Computed values

Crystal  Symmetry  Theory  Formation energy [eV per atom]
orthorhombic FeAlSi₂  Cmcm  DFT-r2SCAN  -0.17